Computed values

According to MACE-MPA-0 (machine-learned potential), PtGeS (space group Pca21) has a formation energy from the elements of -0.58 eV per atom.
At the MACE-MPA-0 (machine-learned potential) level, Co2AlSi2 (space group P-3m1, no. 164) shows a formation energy from the elements of -0.54 eV per atom.